Simulation summary

formula & system & method & B-Sn bond length of the newly formed bond in the product [Å] & H-Ge bond length of the newly formed bond in the product [Å] \\
\hline
clean Ge(001)-2×1 & reaction BH3(g) → BH2* + H* (dissociative adsorption; BH2 goes to the Sn atom and H to the Ge atom) at the two atoms of one dimer (bare Ge and bare Sn), 2.56 nm² cell & r2SCAN+rVV10 & 2.21 & 1.55 \\